ZrSiO4 (F-43m) | PBEsol | density: 2.167 g/cm³ | mean distance to the nearest neighbour: 1.682 Å | lattice constant a: 8.252 Å | mean distance from the Zr site to its 4 nearest neighbours: 1.944 Å [measured: ZrSiO4 (zircon, I41/amd): density = 4.56 g/cm³]
HfNbTi2O8 (Cmm2) | PBEsol | density: 6.107 g/cm³ | mean distance to the nearest neighbour: 1.978 Å | lattice constant a: 6.619 Å | lattice constant b: 6.691 Å | lattice constant c: 6.079 Å | mean distance from the Nb site to its 6 nearest neighbours: 2.001 Å
ZnCd2 (I4/mcm) | PBE | density: 7.867 g/cm³ | mean distance to the nearest neighbour: 2.797 Å | lattice constant a: 6.963 Å | lattice constant c: 5.054 Å | mean distance from the Cd site to its 15 nearest neighbours: 3.281 Å
Zr4AlN3 (P6_3/mmc) | PBE | density: 6.295 g/cm³ | mean distance to the nearest neighbour: 2.368 Å | lattice constant a: 3.246 Å | lattice constant c: 25.08 Å | mean distance from the Zr site to its first shell of neighbours: 2.288 Å
Hf2VWMn4 (R-3m) | PBEsol | density: 12.42 g/cm³ | mean distance to the nearest neighbour: 2.584 Å | lattice constant a: 4.250 Å | lattice constant c: 20.81 Å | mean distance from the Hf site to its 14 nearest neighbours: 2.775 Å
cubic double perovskite La2CoFeO6 | PBE | density: 7.005 g/cm³ | mean distance to the nearest neighbour: 2.076 Å | lattice constant a: 7.738 Å | mean distance from the Co site to its 6 nearest neighbours: 1.904 Å
PbGe (F-43m), +0.75% (110) biaxial strain | PBE | density: 6.923 g/cm³ | mean distance to the nearest neighbour: 2.790 Å | shortest distance from Pb to its first shell of neighbours: 2.790 Å | longest distance from Pb to its first shell of neighbours: 2.797 Å | strain normal to the (110) plane: -0.465 %
MgCd2SSe2 (P-3m1) | PBE | density: 5.575 g/cm³ | mean distance to the nearest neighbour: 2.766 Å | lattice constant a: 3.953 Å | lattice constant c: 9.667 Å | mean distance from the Cd site to its 6 nearest neighbours: 2.810 Å
Ag3Co3Sn2 (R3m) | PBE | density: 9.651 g/cm³ | mean distance to the nearest neighbour: 2.672 Å | lattice constant a: 4.449 Å | lattice constant c: 22.22 Å | mean distance from the Co site to its first shell of neighbours: 2.872 Å
Na6CdI8 (Fm-3m) | PBEsol | density: 4.058 g/cm³ | mean distance to the nearest neighbour: 3.100 Å | lattice constant a: 12.75 Å | mean distance from the I site to its first shell of neighbours: 3.163 Å
ZrV3Si8 (C222) | PBEsol | density: 4.829 g/cm³ | mean distance to the nearest neighbour: 2.505 Å | lattice constant a: 4.656 Å | lattice constant b: 8.512 Å | lattice constant c: 8.134 Å | mean distance from the V site to its first shell of neighbours: 2.735 Å
RuOS (Cmmm) | PBE | density: 5.979 g/cm³ | mean distance to the nearest neighbour: 2.105 Å | lattice constant a: 6.346 Å | lattice constant b: 7.814 Å | lattice constant c: 3.341 Å | mean distance from the Ru site to its first shell of neighbours: 2.099 Å
YAl4N5 (I4/m) | r2SCAN | density: 4.552 g/cm³ | mean distance to the nearest neighbour: 1.975 Å | lattice constant a: 6.629 Å | lattice constant c: 4.431 Å | mean distance from the Al site to its 6 nearest neighbours: 2.113 Å
B2 indium monobismuthide | PBEsol | density: 9.611 g/cm³ | mean distance to the nearest neighbour: 3.312 Å | lattice constant a: 3.825 Å | shortest distance from Bi to another atom: 3.312 Å
VTaC2 (R-3m) | PBEsol | density: 10.72 g/cm³ | mean distance to the nearest neighbour: 2.136 Å | lattice constant a: 3.051 Å | lattice constant c: 29.50 Å | mean distance from the V site to its 6 nearest neighbours: 2.104 Å
ferrite (elemental iron) | PBE | density: 8.200 g/cm³ | mean distance to the nearest neighbour: 2.449 Å | lattice constant a: 2.828 Å | mean distance from the Fe site to its 8 nearest neighbours: 2.449 Å [measured: density = 7.86 g/cm³ (α (bcc)), a = 2.866 Å (α)]
ScNbSe3 (R-3) | PBE | density: 5.542 g/cm³ | mean distance to the nearest neighbour: 2.658 Å | lattice constant a: 6.303 Å | lattice constant c: 19.58 Å | mean distance from the Se site to its 4 nearest neighbours: 2.667 Å
Ge2Ga2Te5 (P-3m1) | rVV10 | density: 5.961 g/cm³ | mean distance to the nearest neighbour: 2.884 Å | lattice constant a: 4.198 Å | lattice constant c: 16.84 Å | mean distance from the Ga site to its 6 nearest neighbours: 2.979 Å
AgSc2S4 (I4/mmm) | PBE | density: 3.525 g/cm³ | mean distance to the nearest neighbour: 2.337 Å | lattice constant a: 4.783 Å | lattice constant c: 13.42 Å | mean distance from the Sc site to its first shell of neighbours: 2.296 Å
MgHg3S4 (Pm) | PBEsol | density: 6.333 g/cm³ | mean distance to the nearest neighbour: 2.500 Å | lattice constant a: 6.716 Å | lattice constant b: 4.141 Å | lattice constant c: 7.111 Å | β of the conventional cell: 90.02 °
Ag2Ga2SeS3 (Cm), P1 ordering, 67% unlike pairs | PBEsol | density: 5.088 g/cm³ | mean distance to the nearest neighbour: 2.360 Å
ZrSSe (P3m1) | PBE+D3(BJ) | density: 4.850 g/cm³ | mean distance to the nearest neighbour: 2.598 Å | lattice constant a: 3.686 Å | lattice constant c: 5.887 Å | mean distance from the Zr site to its 6 nearest neighbours: 2.621 Å
LiCaBi (F-43m) | LDA | density: 4.844 g/cm³ | mean distance to the nearest neighbour: 3.055 Å | lattice constant a: 7.054 Å | mean distance from the Ca site to its 4 nearest neighbours: 3.055 Å
Mg3PdNi8 (P-4m2) | PBEsol | density: 7.240 g/cm³ | mean distance to the nearest neighbour: 2.481 Å | lattice constant a: 4.718 Å | lattice constant c: 6.686 Å | mean distance from the Ni site to its first shell of neighbours: 2.489 Å